Within r2SCAN, Nb3CrGa2C2 in P3m1 is found to have a magnetic moment of 0.28 μB per atom.